MgGeAs2 in I-42d, compare: mixture by LDA against the same mixture relaxed again -> energy in LDA above the mixture of its competing phases 33 meV per atom
cubic Ca3AuN in No. 221, compare: mixture by LDA against the same mixture relaxed again -> energy in LDA above the mixture of its competing phases 29 meV per atom